DFT results

r2SCAN gives Sr2NiO4 in I4/mmm (spins alternating (001) planes) a magnetic moment per atom of 0.00 Bohr magnetons per atom.
r2SCAN gives AsCuSe in Pbcn (remark: doubtful: the gap is so narrow that the bands may be crossed or inverted) a theoretical lowest direct band-gap energy E_dir of 0.078 eV.